Computed values

We ran r2SCAN+rVV10 on orthorhombic As2 Cs1 Ga1 Rb2 (No. 72) and found that its average QTAIM atomic volume of Cs is 38.8 Å3, its average QTAIM atomic volume of Rb is 32.7 Å3, its average QTAIM atomic volume of Ga is 17.2 Å3 and its average QTAIM atomic volume of As is 44.2 Å3.

When trigonal Au2 Ge2 La1 Y1 (No. 156) is calculated with r²SCAN, the gold 5d occupation number per atom is 9.5, the E<sub>F</sub>-referenced center of mass of the occupied Au 5d partial DOS is -5.64 eV, the germanium 4s occupation number per atom is 1.4, the E<sub>F</sub>-referenced center of mass of the occupied Ge 4s partial DOS is -9.15 eV, the germanium 4p occupation number per atom is 3.2 and the E<sub>F</sub>-referenced center of mass of the occupied Ge 4p partial DOS is -3.10 eV.

We ran HSE on orthorhombic Cd1 Cu1 O4 Sn1 (No. 74) and found that its calculated minimum direct band gap is 2.52 eV and its calculated electronic band gap E<sub>g</sub> with SOC included is 2.52 eV.

When tetragonal Cu1 In2 Mn1 Se4 (No. 121) is calculated with r2SCAN+rVV10, the copper electric field gradient (V<sub>zz</sub>) is 0.16 ×10²¹ V/m², the EFG asymmetry parameter η at the Cu site is 0.00, the magnitude of the Cu quadrupole coupling constant is 0.835 MHz, the highest nuclear quadrupole resonance frequency of copper is 0.417 MHz, the manganese electric field gradient (V<sub>zz</sub>) is 2.39 ×10²¹ V/m² and the EFG asymmetry parameter η at the Mn site is 0.00.

When hexagonal Fe1 Mo1 P2 (No. 194) is calculated with r²SCAN, the plasma energy is 3.19 eV, the √⟨v_F²⟩ is 4.05 ×10⁵ m/s, the ρλ is 19.8 ×10⁻¹⁶ Ω m², the plasma frequency along the direction where it is lowest is 2.01 eV, the largest principal value of ω<sub>p</sub> is 3.64 eV and the resistivity scaling figure of merit ρλ for the best axis is 15.2 ×10⁻¹⁶ Ω m².

We ran r2SCAN+rVV10 on monoclinic Nd1 Rb2 Se4 Y1 (No. 10) and found that its electron DOS mass m<sub>de</sub> is 1.2 m_0, its effective density of states in the conduction band at 300 K is 3.2e+19 cm^-3, its energy separation to the next conduction band is 0.02 eV, its effective mass of a hole (m*<sub>h</sub>) is 0.74 m_0, its hole DOS effective mass is 1.4 m_0 and its valence-band effective DOS at 300 K is 4.3e+19 cm^-3.

When monoclinic F1 La1 Se2 (No. 6) is calculated with r2SCAN+rVV10, the stiffness coefficient c<sub>46</sub> is -0.6 GPa.

We ran r²SCAN on monoclinic Bi1 O5 V1 Zn1 (No. 14) and found that its average QTAIM atomic volume of Bi is 20.2 Å3, its average QTAIM atomic volume of Zn is 9.0 Å3, its average QTAIM atomic volume of V is 7.6 Å3 and its average QTAIM atomic volume of O is 15.0 Å3.

We ran r²SCAN on cubic Au1 In1 Ti6 (No. 200) and found that its average QTAIM atomic volume of Ti is 13.7 Å3, its average QTAIM atomic volume of Au is 28.5 Å3 and its average QTAIM atomic volume of In is 26.6 Å3.

We ran r²SCAN on tetragonal C1 Ca1 Mo2 Si2 (No. 123) and found that its interband contribution to ε<sub>2</sub> at 3 eV is 11 and its interband contribution to ε<sub>2</sub> at 5 eV is 9.2.

When tetragonal Ge2 La1 Pd1 Zn1 (No. 119) is calculated with r²SCAN, the magnitude of the Pd quadrupole coupling constant is 45.2 MHz, the highest nuclear quadrupole resonance frequency of palladium is 13.6 MHz, the zinc electric field gradient (V<sub>zz</sub>) is -1.91 ×10²¹ V/m², the EFG asymmetry parameter η at the Zn site is 0.00, the magnitude of the Zn quadrupole coupling constant is 5.64 MHz and the highest nuclear quadrupole resonance frequency of zinc is 1.69 MHz.

When rhombohedral Al7 In6 (No. 166) is calculated with r²SCAN, the average In Bader charge is -0.06 e and the average Al Bader charge is 0.05 e.